At the r2SCAN level, monoclinic Mn<sub>2</sub>NbTe<sub>4</sub> (manganese niobium telluride) (space group C2/m, monoclinic) shows a magnetic moment of 1.28 μ_B/atom.
At the HSE06 level, NiAlF6 (space group R-3) (remark: doubtful: the run may have ended in a false, metastable or unconverged electronic or spin state) shows a magnetic moment of 0.12 μ_B/atom.
According to HSE12s, orthorhombic intermetallic MgSc<sub>5</sub>Mn<sub>3</sub>Ni<sub>3</sub> (space group Imm2, orthorhombic) has a magnetic moment of 1.17 μ_B/atom.
At the r2SCAN+D3(BJ) level, rhombohedral Ru<sub>2</sub>TaZrBa<sub>4</sub>O<sub>12</sub> (space group R-3m, rhombohedral) ((0001) biaxial strain, ε = -0.5%) shows a magnetic moment of 0.15 μ_B/atom.
According to PBEsol, cubic intermetallic TiCo<sub>4</sub>Ni (space group F-43m, cubic) has a magnetic moment of 0.88 μ_B/atom.
At the r2SCAN-L level, rhombohedral PbOsF<sub>6</sub> (lead osmium fluoride) (space group R-3, rhombohedral) shows a magnetic moment of 0.25 μ_B/atom.
At the PBE+U level, BaNi2Ge2O8 (space group P-3) shows a magnetic moment of 0.00 μ_B/atom.
At the HSE12s level, tetragonal intermetallic ZrPt<sub>5</sub>Co<sub>2</sub> (space group I4/mmm, tetragonal) (AFM, alternating (100) planes) shows a magnetic moment of 0.00 μ_B/atom.
At the PBEsol level, cubic Cr<sub>3</sub>IrN (chromium iridium nitride) (space group Pm-3m, cubic) shows a magnetic moment of 0.00 μ_B/atom.
At the r2SCAN level, tetragonal Sr<sub>2</sub>NiWO<sub>6</sub> (strontium nickel tungsten oxide) (space group I4/m, tetragonal) (uniaxially strained by +1% along [001]) shows a magnetic moment of 0.20 μ_B/atom.
According to MS-B86bl, Sc2CoGa (space group P4/mmm) has a magnetic moment of 0.19 μ_B/atom.
According to MS1, TaMnNi5Rh (space group Pmmm) (-0.8% uniaxial strain along [010]) has a magnetic moment of 0.71 μ_B/atom.
At the HSE06 level, tetragonal CrPt<sub>4</sub>CoP (chromium platinum cobalt phosphide) (space group P4/mmm, tetragonal) (in the CrPt<sub>4</sub>PdP lattice) shows a magnetic moment of 0.83 μ_B/atom.
At the LDA level, tetragonal intermetallic FeNi<sub>6</sub>Cu (space group P4/mmm, tetragonal) shows a magnetic moment of 0.72 μ_B/atom.
According to PBEsol, orthorhombic Sc<sub>4</sub>VP<sub>5</sub> (scandium vanadium phosphide) (space group Immm, orthorhombic) has a magnetic moment of 0.11 μ_B/atom.
At the r2SCAN level, orthorhombic intermetallic Co<sub>2</sub>InAg<sub>3</sub>Au<sub>4</sub> (space group Amm2, orthorhombic) (remark: not the ground state) shows a magnetic moment of 0.42 μ_B/atom.
At the HSE12s level, orthorhombic intermetallic Fe<sub>3</sub>Pt<sub>2</sub>PdNi<sub>6</sub> (space group Pmm2, orthorhombic) (remark: doubtful: the cell isn't fully relaxed) shows a magnetic moment of 1.41 μ_B/atom.
According to r2SCAN, ordered VReS0.5Te3.5 (space group P3m1) has a magnetic moment of 0.32 μ_B/atom.
At the r2SCAN level, orthorhombic intermetallic CoPt<sub>2</sub>Cu<sub>2</sub>Al (space group Fmm2, orthorhombic) (at p = 6 GPa) (remark: doubtful: the cells may be in different spin or electronic states, so their differences needn't come from the stated change) shows a magnetic moment of 0.31 μ_B/atom.
According to LDA, VF3 (space group Pm-3m) (spins up-down-up-down) has a magnetic moment of 0.00 μ_B/atom.
At the PBEsol level, CoAg5 (space group P4/mmm) shows a magnetic moment of 0.29 μ_B/atom.
At the HSE06 level, hexagonal Mn<sub>3</sub>S<sub>2</sub>Te (space group P6<sub>3</sub>mc, hexagonal) shows a magnetic moment of 2.50 μ_B/atom.
At the r2SCAN level, Zr2TaMn3 (space group P4/mmm) (on the lattice of Ti2TaMn3) (remark: doubtful: the cells may be in different spin or electronic states, so their differences needn't come from the stated change) shows a magnetic moment of 0.19 μ_B/atom.
According to HSE06, cubic intermetallic MnAl (space group Pm-3m, cubic) (noncollinear tetrahedral spin configuration) has a magnetic moment of 0.00 μ_B/atom.
According to PBEsol, orthorhombic Cs<sub>2</sub>Li<sub>2</sub>RhO<sub>4</sub> (cesium lithium rhodium oxide) (space group Immm, orthorhombic) ((001) biaxial strain, ε = +1%) has a magnetic moment of 0.11 μ_B/atom.
At the LDA level, orthorhombic intermetallic Ag<sub>3</sub>CuRu<sub>2</sub> (space group Amm2, orthorhombic) shows a magnetic moment of 0.00 μ_B/atom.
According to PBEsol, orthorhombic intermetallic MnFe<sub>3</sub>Al<sub>2</sub> (space group Cmmm, orthorhombic) (at p = 8 GPa) has a magnetic moment of 0.26 μ_B/atom.
At the PBEsol level, tetragonal NpPd<sub>2</sub>Ge<sub>2</sub> (neptunium palladium germanide) (space group I4/mmm, tetragonal) shows a magnetic moment of 0.77 μ_B/atom.
According to PBEsol, tetragonal LaTi<sub>2</sub>BiO<sub>6</sub> (lanthanum titanium bismuth oxide) (space group I4mm, tetragonal) (remark: doubtful: two programs disagree under PBEsol) has a magnetic moment of 0.08 μ_B/atom.
According to r2SCAN, cubic intermetallic Ti<sub>2</sub>CoMg (space group F-43m, cubic) (in the Mn<sub>2</sub>CoMg lattice) (remark: doubtful) has a magnetic moment of 0.36 μ_B/atom.
At the HSE06 level, NdAuIn3 (space group I4mm) (on the lattice of NdCuIn3) shows a magnetic moment of 0.62 μ_B/atom.
According to HSE06, triclinic Ga<sub>2</sub>CoSSe<sub>3</sub> (space group P1, triclinic) (remark: not the ground state) has a magnetic moment of 0.43 μ_B/atom.